r2SCAN+rVV10//rev-vdW-DF2 gives the elementary step SiCl₂OCH(CH₃)₂* + * → SiClOCH(CH₃)₂* + Cl* on C54-TiSi₂(111) with Si termination (remark: not checked against measurements) a reaction energy relative to isolated adsorbed species, without coadsorbate interactions of 0.35 eV.
optB88-vdW//rev-vdW-DF2 predicts that the reaction Ru(EtCp)(dmpd)* + O* → Ru(CH3C(CH2)CHC(CH2)CH2)(EtCp)* + OH* on Ru(10-15) (dmpd: 2,4-dimethylpentadienyl) (remark: this method puts whole depositions too far uphill) has a reaction energy relative to isolated adsorbed species, without coadsorbate interactions of -0.86 eV.
rev-vdW-DF2//r2SCAN+rVV10 gives the reaction Ru(tmm)(CO)3 → Ru(tmm)(CO)2* + CO (Ru(tmm)(CO)3 = tricarbonyl(trimethylenemethane)ruthenium) at a full inhibitor layer of trimethoxy(propyl)silane (bound by Si(nPr)(OMe)3 + H* → SiC5H13O2* + CH4O; 2.0 per nm²) on a-WO₃ surface (4.1 OH nm⁻²) representing the native oxide of tungsten (in-plane cell area 1.46 nm²) (remark: not checked against measurements; one patch of a glass that a learned potential made) a reaction energy before product desorption, relative to the separated reactants of 1.55 eV and an overall energy change of reaction from isolated reactants to isolated products of 1.55 eV.
r2SCAN+rVV10//rev-vdW-DF2 predicts that MoOF₃(ads) → MoOF₂(ads) + F(ads) on the Mo(111) surface (remark: this method puts whole depositions too far uphill) has a reaction energy relative to isolated adsorbed species, without coadsorbate interactions of -0.43 eV.
RPBE//rev-vdW-DF2 gives the elementary step CH₃C(C)CH₃* → CH₃C(C)CH₂* + H* on the Al-terminated (110) surface of γ-TiAl (remark: not checked against measurements) a reaction energy relative to isolated adsorbed species, without coadsorbate interactions of -0.05 eV.
r2SCAN+rVV10 predicts that the reaction [C6H6N]* + TaCl5 → Cl* + [C6H6N]TaCl4 at a full inhibitor layer of aniline (bound by aniline → C6H6N* + ½ H2; 5.4 per nm²), less one molecule per cell, on pristine Cu(111) (in-plane cell area 1.48 nm²) (remark: not checked against measurements) has an overall energy change of reaction from isolated reactants to isolated products of -0.77 eV.
r2SCAN+rVV10//rev-vdW-DF2 predicts that the transfer of one chlorine atom from adsorbed Al(CH₃CH(CH₂)CH₃)Cl₂ to the Al/Ir-terminated IrAl(110) surface leaving adsorbed Al(CH₃CH(CH₂)CH₃)Cl (remark: this method puts whole depositions too far uphill) has a reaction energy relative to isolated adsorbed species, without coadsorbate interactions of 0.12 eV.
rev-vdW-DF2//r2SCAN+rVV10 gives the reaction O-H* + SiH4 → O-SiH3* + H2 on amorphous SiO₂ surface with an OH density of 4.1 nm⁻² (in-plane cell area 1.45 nm²) (remark: not checked against measurements; one patch of a glass that a learned potential made; the slab has a lower form) a reaction energy before product desorption, relative to the separated reactants of -0.87 eV, an overall energy change of reaction from isolated reactants to isolated products of -0.84 eV and a gaseous product desorption energy of 0.03 eV.
rev-vdW-DF2 gives the reaction CHOH* → HCO* + H* on Si-terminated MnP-type RhSi(011) (axes b < a < c) (remark: not checked against measurements) a reaction energy relative to isolated adsorbed species, without coadsorbate interactions of -0.41 eV.
r2SCAN on r2SCAN+rVV10 geometries predicts that the reaction Si-CH3 + HBr → Si-Br + CH4 of one molecule with one Si-CH3 bond in hydrogenated amorphous silicon carbonitride (SiCN:H) with 39% H (modelled as Si36N22C28H54) (at one 1.87 Å bond picked for a low transition state, with the attacked Si bonded to 1 N and 3 C, and the leaving C to 3 H and 1 Si at angles of 111°, 111° and 112° to the bond) (remark: the same calculation in r2SCAN+rVV10 missed its lab check on reaction energies; the glass is a bond-switching model) has a net reaction energy (zero at infinitely separated molecule and glass, byproduct evolved as free gas, exothermic negative) of -1.30 eV.
optB88-vdW//rev-vdW-DF2 predicts that the surface reaction Mo(NH)(CO)₃(ads) → Mo(NH)(CO)₂(ads) + CO(ads) on Mo/N-terminated β-Mo₂N(001) (remark: this method puts whole depositions too far uphill) has a reaction energy relative to isolated adsorbed species, without coadsorbate interactions of -0.10 eV.
rev-vdW-DF2//r2SCAN+rVV10 predicts that the etch step (*Ge)SiF3 → *GeF + SiF2(g) (SiF2 leaving; once the site has reacted with 2 F2) on Si0.5Ge0.5(100)-(2×1), with one F on each dimer atom (at a site where one Si atom starts bonded to F at 1.56, F at 1.59, F at 1.59, Ge at 2.36 Å, 1.22 nm² cell) (remark: r2SCAN+rVV10 missed its lab check on desorption; one random arrangement of the alloy; other bonds change too) has a reaction energy including product desorption of 2.85 eV.
RPBE//rev-vdW-DF2 predicts that the reaction Al(dmap)(CH3)* → Al(dmap)* + CH3* on Ni(111) (dmap: 1-dimethylamino-2-propoxide) (remark: this method puts whole depositions too far uphill) has a reaction energy relative to isolated adsorbed species, without coadsorbate interactions of -0.35 eV.
ωB97M-V//r2SCAN+rVV10 predicts that the reaction O-H* + RuCpEt(CO)2 → O-RuEt(CO)2* + CpH (RuCpEt(CO)2 = dicarbonyl(cyclopentadienyl)(ethyl)ruthenium) on amorphous HfO₂ surface with an OH density of 6.7 nm⁻² (in-plane cell area 1.19 nm²) (remark: not checked against measurements; one patch of a glass that a learned potential made) has a reaction energy before product desorption, relative to the separated reactants of -0.30 eV, an overall energy change of reaction from isolated reactants to isolated products of 0.52 eV, a reaction energy between isolated reactants and isolated products, surface annealed of 0.27 eV and a gaseous product desorption energy of 0.83 eV.
rev-vdW-DF2 on r2SCAN+rVV10 geometries gives the reaction Si-N + H2 → Si-H + H-N of one molecule with one Si-N bond in amorphous Si₂₈B₂₄N₅₄C₈H₁₀ cell representing SiBCN with 8 at.% H (one typical site with d(Si–N) = 1.75 Å, CN(attacked Si) = 4 N, CN(leaving N) = 1 B + 2 Si, angles at N = 109° and 129° to this bond) (remark: the same calculation in r2SCAN+rVV10 missed its lab check on reaction energies; the glass is a bond-switching model; other bonds change too; this glass's gap and easiest reactions may be those of defects; the attacked bond doesn't fully break) an E(product) − E(empty glass) − E(free molecule) of 1.95 eV.
PBE0-D3(BJ) on r2SCAN+rVV10 geometries gives the reaction Si-O + HF → Si-F + H-O of one molecule with one Si-O bond in amorphous Si2N2O (mean over 3 typical bonds) (remark: the same calculation in r2SCAN+rVV10 missed its lab check on reaction energies; a learned potential made the glass; at some sites the attacked bond doesn't fully break) an E(product) − E(empty glass) − E(free molecule) of 1.21 eV.